{"formula": "Mg8Bi", "sg": "I4/mmm", "case": "neutral Bi vacancy, 72-atom cell, Mg-rich", "xc": "SCAN", "remark": "doubtful: it includes the strain energy of another functional's geometry", "defect formation energy [eV]": 1.34}
{"formula": "Ta2Co2AlSb", "sg": "No. 122", "case": "neutral Al monovacancy (VAl), relative to the pure elements, supercell of 24 atoms", "xc": "PBEsol", "defect formation energy [eV]": 5.14}
{"formula": "FrRbSb3", "sg": "No. 69", "case": "neutral Sb monovacancy (VSb) (site 1 of 2), relative to the pure elements, supercell of 30 atoms", "xc": "PBEsol", "defect formation energy [eV]": 1.14}
{"formula": "Hf2MoFe3", "sg": "No. 166", "case": "neutral Mo-on-Fe antisite (MoFe), relative to the pure elements, supercell of 24 atoms", "xc": "r²SCAN", "remark": "not the ground state", "defect formation energy [eV]": 0.09}
{"formula": "ScNiF5", "sg": "No. 15", "case": "neutral Ni monovacancy (VNi), relative to the pure elements, supercell of 28 atoms", "xc": "WC", "remark": "not the ground state; doubtful: it includes the strain energy of another functional's geometry", "defect formation energy [eV]": 4.05}
{"formula": "BaSn2O3", "sg": "No. 52", "case": "neutral Sn monovacancy (VSn), relative to the pure elements, supercell of 24 atoms", "xc": "HSE06", "remark": "doubtful: it includes the strain energy of another functional's geometry", "defect formation energy [eV]": 3.00}
{"formula": "ScHf3N2", "sg": "P-3m1", "case": "neutral H interstitial, 36-atom cell, from the pure elements", "xc": "MS0", "remark": "doubtful: it includes the strain energy of another functional's geometry", "defect formation energy [eV]": -1.24}
{"formula": "Sr3Pd3Si", "sg": "No. 2", "case": "neutral Si monovacancy (VSi), relative to the pure elements, supercell of 28 atoms", "xc": "HSE06", "remark": "doubtful: it includes the strain energy of another functional's geometry", "defect formation energy [eV]": 1.80}
{"formula": "RhPd14Ag", "sg": "No. 38", "case": "neutral Rh-on-Pd antisite (RhPd) (site 3 of 7), relative to the pure elements, supercell of 48 atoms", "xc": "r²SCAN", "defect formation energy [eV]": 0.21}
{"formula": "Sc4ZrCu", "sg": "No. 123", "case": "neutral Sc-on-Zr antisite (ScZr), relative to the pure elements, supercell of 24 atoms", "xc": "PBEsol", "defect formation energy [eV]": 0.12}
{"formula": "Zr3CuAl3Ge2", "sg": "P-62m", "case": "neutral Al vacancy, 27-atom cell, from the pure elements", "xc": "TM", "remark": "doubtful: it includes the strain energy of another functional's geometry", "defect formation energy [eV]": 2.27}
{"formula": "Nb2PtSi2", "sg": "No. 12", "case": "neutral O in an interstitial position (O_{i}), relative to the pure elements, supercell of 30 atoms", "xc": "PBEsol", "defect formation energy [eV]": -1.68}
{"formula": "Si7C3", "sg": "No. 119", "case": "neutral Si monovacancy (VSi) (site 2 of 4), C-rich limit, 50-atom supercell", "xc": "HSE06", "remark": "doubtful: it includes the strain energy of another functional's geometry", "defect formation energy [eV]": -2.94}
{"formula": "Sc2ZrGa9", "sg": "No. 123", "case": "neutral O in an interstitial position (O_{i}), relative to the pure elements, supercell of 24 atoms", "xc": "mBEEF", "remark": "doubtful: it includes the strain energy of another functional's geometry", "defect formation energy [eV]": -1.84}
{"formula": "CaFe2Si2", "sg": "No. 139", "case": "neutral Fe monovacancy (VFe), relative to the pure elements, supercell of 25 atoms", "xc": "PBEsol", "defect formation energy [eV]": 1.69}
{"formula": "La4BiAsSe2", "sg": "No. 10", "case": "neutral Bi self-interstitial (Bi_{i}), relative to the pure elements, supercell of 32 atoms", "xc": "OFR2", "remark": "doubtful: it includes the strain energy of another functional's geometry", "defect formation energy [eV]": 2.45}
{"formula": "WCr2PtN", "sg": "No. 123", "case": "neutral C in an interstitial position (C_{i}), relative to the pure elements, supercell of 40 atoms", "xc": "SevenNet-0 (machine-learned potential)", "defect formation energy [eV]": -0.30}
{"formula": "YAgS2", "sg": "No. 12", "case": "neutral S monovacancy (VS) (site 2 of 2), relative to the pure elements, supercell of 32 atoms", "xc": "TM", "remark": "doubtful: it includes the strain energy of another functional's geometry", "defect formation energy [eV]": 3.29}
{"formula": "Sr2SnO4", "sg": "Pbam", "case": "neutral Sr vacancy, 28-atom cell, from the pure elements", "xc": "PBEsol", "defect formation energy [eV]": 8.55}
{"formula": "ZrTaC2", "sg": "No. 156", "case": "neutral C monovacancy (VC) (site 3 of 6), relative to the pure elements, supercell of 36 atoms", "xc": "r²SCAN+SOC", "defect formation energy [eV]": 0.77}
{"formula": "Ba3Nb2TiO9", "sg": "No. 164", "case": "neutral Nb monovacancy (VNb), relative to the pure elements, supercell of 30 atoms", "xc": "PBEsol", "defect formation energy [eV]": 6.14}
{"formula": "Cu2HgSnS2Te2", "sg": "No. 5", "case": "neutral Hg monovacancy (VHg), relative to the pure elements, supercell of 32 atoms", "xc": "SevenNet-0 (machine-learned potential)", "defect formation energy [eV]": 0.61}
{"formula": "Ga4Te2SeS", "case": "neutral Ga vacancy (site 7 of 8) in a sheet, 32-atom cell, from the pure elements", "xc": "r²SCAN", "defect formation energy [eV]": 2.81}
{"formula": "Ti2Ta2Ge3Si5", "sg": "C2", "case": "neutral Ti vacancy (next to 4 Ge, 6 Si and 4 Ta), 24-atom cell, from the pure elements", "xc": "PBEsol", "defect formation energy [eV]": 3.57}